First-principles data

According to PBEsol, AlGa₂InO₆ (space group R3, #146) has a static dielectric constant κ of 14.0.

According to PBEsol, AlGa₂In₃N₆ (space group P3m1, #156) has an enthalpy of formation of -0.39 eV per atom.

According to PBE, Sc2GaN3 (space group C2/m) has an average electron effective mass of 0.37 m_0.

According to PW91, W2C (space group Pnnm) has a near-Fermi-level density of states (DOS, window half-width ≈ 0.2 eV) of 0.507 states/eV per atom.

According to PBE, AlGa₃P₄ (space group R3m, #160) (-1.2% biaxial strain in the (0001) plane) has a m_h* (harmonic average over directions) of 0.273 m_0, an E_strained − E_unstrained of 3.739 meV atom⁻¹ and an avg. in-plane stress (+ = tension) of -2.312 GPa.

According to LDA, NbP₂Ta (space group Pc, #7) (-1.5% biaxial strain in the (001) plane) has a cell volume per atom of 15.1 Å^3/atom.

According to rSCAN, AlAs₃GaIn (space group P3m1, #156) has an average electron effective mass of 0.06 m_0.

At the PBEsol level, a 2D sheet of Ge₂SSe shows a cell parameter a of 3.845 Å, a b-axis lattice constant of 4.063 Å, a ⟨d_NN⟩ of 2.439 Å and a thickness between the outermost atoms of 2.486 Å.